First-principles data

low-density amorphous InGaZnO4 (5.24 g/cm³), O atom (bonded to 3 In and 1 Zn; 2.92 Å from the defect) at interstitial H (charge -1; as H on metal; nearest metals Ga at 1.6 Å, Zn at 1.8 Å, Ga at 3.0 Å, Zn at 3.2 Å and Ga at 3.3 Å) by r2SCAN (remark: such values missed their lab check; a learned potential made the glass; usually not the lowest form at this charge) => ¹⁷O quadrupolar coupling constant C_Q 1.68 MHz, asymmetry parameter of the nuclear quadrupole interaction 0.04